Crystal	Symmetry	Method	⟨d_NN⟩ (In site, 12-fold coordination) [Å]
Au₃In₂	C2/m, #12	GGA-PBEsol	3.075